Calculated properties

formula & case & functional & remark & work function [eV] & change in work function from the unmodified surface [eV] \\
\hline
Ir(100) slab, initially bare, with H surface coverage of 0.9 atoms per square nanometre & 1.18 nm^2 surface supercell & rev-vdW-DF2//r2SCAN+rVV10 & r2SCAN+rVV10 missed its lab check on level shifts & 5.80 & -0.01 \\
Ru(0001) slab, initially bare, with S surface coverage of 5.3 atoms per square nanometre & 0.76 nm^2 surface supercell & r2SCAN+rVV10 & this method missed its lab check on level shifts & 5.47 & 0.39 \\